Calculated properties

RuOF4* dissociation to RuF4* + O* on F/Ru(0001) with 11.8 F atoms/nm², lateral cell area: 1.02 nm²
functional: harmonic transition-state theory on r²SCAN+rVV10//rev-vdW-DF2
remark: the same calculation in rev-vdW-DF2 missed its lab check on clean surfaces' barriers; may be too fast, as any rise to the separated fragments isn't counted
log10 k$_{fwd}$ (s⁻¹) at 200 °C: 5.2
log10 k$_{fwd}$ (s⁻¹) at 300 °C: 6.0
log10 k$_{fwd}$ (s⁻¹) at 400 °C: 6.6
log10 γ (reaction probability per gas-phase collision with the surface, no blocking by the layer, 300 °C): -7.1

reaction MoCp(CO)2(NO)* → Mo(CO)2(NO)* + (Cp)* on Mo(321) precovered with 10.8 NH per nm², slab cell with a surface area of 1.67 nm²
functional: harmonic transition-state theory on rev-vdW-DF2
remark: this method missed its lab check on clean surfaces' barriers; the surface itself rearranges; an adsorbed state may be short-lived; it may split as it lands; the barrier may be far too high, as the path may not begin at the reactant's lowest pose; only an estimate, as no saddle converged; may be too fast, as any rise to the separated fragments isn't counted
log10 k$_{fwd}$ (s⁻¹) at 200 °C: -7.6
log10 k$_{fwd}$ (s⁻¹) at 300 °C: -4.1
log10 k$_{fwd}$ (s⁻¹) at 400 °C: -1.6